Computed values

- interstitial O atom in the vicinity of the a-HfO2/a-In2O3 interface, 0.3 Å into the amorphous HfO2 from interface 2, bonded to 1 Hf + 2 O at charge +2, bonded to 3 Hf at charge -2: hybrid DFT (HSE06) (remark: one site in one model; a metastable level; the glass itself may hold the carrier; this method missed its lab check) E_t − E_v (+1/0), a-In2O3 0.33 eV, trap depth below the conduction band of amorphous In2O3, +1/0 transition 1.71 eV, E_t − E_v (+1/0), a-HfO2 0.33 eV, trap depth below the conduction band of amorphous HfO2, +1/0 transition 5.23 eV